Computed values

crystal  symmetry  system  theory  remark  result
Hg3HfSe2Br6  P21/c  -  PBEsol  -  directional harmonic mean hole mass ⟨1/m_h*⟩⁻¹ 1.177 m_e
Cd4HgSe6Zn  P3m1  -  PBEsol  doubtful: the gap is so narrow that the bands may be inverted  directional harmonic mean hole mass ⟨1/m_h*⟩⁻¹ 0.111 m_e
C18H16Cl2N4O2Te2  P-1  -  r2SCAN+D3(BJ)  -  directional harmonic mean hole mass ⟨1/m_h*⟩⁻¹ 2.203 m_e
FrCrSe2  R-3m  -  r2SCAN  -  directional harmonic mean hole mass ⟨1/m_h*⟩⁻¹ 0.594 m_e; shear modulus (VRH average) 28.95 GPa; Young's modulus (Voigt–Reuss–Hill average) 71.86 GPa; elastic stiffness c11 89.20 GPa; elastic stiffness c12 22.87 GPa; elastic stiffness c13 24.80 GPa
F2H4K3Tl3  C2  on the lattice of Cs3K3H4F2  PBEsol  doubtful  directional harmonic mean hole mass ⟨1/m_h*⟩⁻¹ 0.580 m_e
C8H10  P2_1/c  at 4 GPa  OFR2  doubtful  directional harmonic mean hole mass ⟨1/m_h*⟩⁻¹ 3.702 m_e
BaBrHO  P6_3mc  on the lattice of SrHOBr  r2SCAN  doubtful: two programs disagree under PBEsol  directional harmonic mean hole mass ⟨1/m_h*⟩⁻¹ 2.870 m_e
Ga4Al4Se7S  P3m1  -  rVV10  -  directional harmonic mean hole mass ⟨1/m_h*⟩⁻¹ 0.267 m_e
MgTlO6I  P312  -  TASK  doubtful  directional harmonic mean hole mass ⟨1/m_h*⟩⁻¹ 3.713 m_e
Bi2ClS4Y  C2/m  on the lattice of Bi2InS4Cl  r2SCAN  -  directional harmonic mean hole mass ⟨1/m_h*⟩⁻¹ 0.787 m_e; shear modulus (VRH average) 17.33 GPa; Young's modulus (Voigt–Reuss–Hill average) 43.75 GPa; Poisson's ratio (Voigt–Reuss–Hill average) 0.262; longitudinal sound velocity v_l (polycrystalline) 3.055 km/s
CaH6LuNa  P-6  +1.6% biaxial strain in the (11-20) plane  r2SCAN+rVV10  doubtful  directional harmonic mean hole mass ⟨1/m_h*⟩⁻¹ 1.287 m_e
Cu2Se4SiSr  I222  -  LDA  -  directional harmonic mean hole mass ⟨1/m_h*⟩⁻¹ 0.368 m_e
Bi3S3Sb  P2_1/m  -  PBEsol  -  directional harmonic mean hole mass ⟨1/m_h*⟩⁻¹ 0.145 m_e
C2H9N4O4As  Cc  -  r2SCAN+rVV10  doubtful  directional harmonic mean hole mass ⟨1/m_h*⟩⁻¹ 4.156 m_e
B2BiCaO7Sb  R3  -  TASK  -  directional harmonic mean hole mass ⟨1/m_h*⟩⁻¹ 2.801 m_e
NbO9Pb3TaZn  P3m1  -  r2SCAN  -  directional harmonic mean hole mass ⟨1/m_h*⟩⁻¹ 0.797 m_e
Sc2AlGaN4  Pm  -  PBEsol  doubtful  directional harmonic mean hole mass ⟨1/m_h*⟩⁻¹ 1.158 m_e
Cl8Hg2K2Pd  C2/m  -  PBEsol  -  directional harmonic mean hole mass ⟨1/m_h*⟩⁻¹ 2.483 m_e
Ca5S4Se  C2/m  +1.5% shear strain between [001] and [010]  PBEsol  -  directional harmonic mean hole mass ⟨1/m_h*⟩⁻¹ 0.491 m_e; E_strained − E_unstrained 0.776 meV/atom; shear stress τ 0.721 GPa
AlSr2NbO6  P4/mmm  -  AM05  -  directional harmonic mean hole mass ⟨1/m_h*⟩⁻¹ 1.216 m_e
CaCu2Se3SiTe  Cm  Cm order with 44% unlike pairs  r2SCAN  -  directional harmonic mean hole mass ⟨1/m_h*⟩⁻¹ 0.544 m_e
BaGe3Te4  Pm  +0.75% biaxial strain in the (100) plane  LDA  -  directional harmonic mean hole mass ⟨1/m_h*⟩⁻¹ 0.559 m_e
potassium uranate (K2UO4)  Cmmm  -  r2SCAN+D3(BJ)  -  directional harmonic mean hole mass ⟨1/m_h*⟩⁻¹ 4.189 m_e
Cu6NbVTe8  P-4m2  -  r2SCAN  -  directional harmonic mean hole mass ⟨1/m_h*⟩⁻¹ 0.428 m_e
Ba2BiO2Te3Y  Cm  on the lattice of Ba2ScBiO2Te3  r2SCAN  -  directional harmonic mean hole mass ⟨1/m_h*⟩⁻¹ 0.646 m_e
C2H2N6O4  P2_1/c  at 4 GPa  LDA  doubtful  directional harmonic mean hole mass ⟨1/m_h*⟩⁻¹ 5.403 m_e
MgTiN2  Pnma  -  PBEsol  -  directional harmonic mean hole mass ⟨1/m_h*⟩⁻¹ 0.399 m_e
MgMn2O6Sn  R3  -  r2SCAN  doubtful: the gap is so narrow that the bands may be inverted  directional harmonic mean hole mass ⟨1/m_h*⟩⁻¹ 0.580 m_e
orthorhombic MgSiN2  Pna21  +0.8% uniaxial strain along [001]  r2SCAN  -  directional harmonic mean hole mass ⟨1/m_h*⟩⁻¹ 1.428 m_e; E_strained − E_unstrained 0.565 meV/atom; stress along the uniaxial loading direction (positive for tension) 2.413 GPa
CaMgO4  P-1  P-1 order with 58% unlike pairs  r2SCAN  -  directional harmonic mean hole mass ⟨1/m_h*⟩⁻¹ 2.051 m_e; relative energy E_rel (reference: P21/c ordering) 16.25 meV/atom
O16SeSr2TeV4  C2/m  +1% uniaxial strain along [100]  PBEsol  doubtful  directional harmonic mean hole mass ⟨1/m_h*⟩⁻¹ 3.122 m_e
PS12Sb7  Pm  -  r2SCAN+D3(BJ)  -  directional harmonic mean hole mass ⟨1/m_h*⟩⁻¹ 1.087 m_e